monoclinic germania (No. 14); r²SCAN; minimum distance from Ge to any other atom: 1.741 Å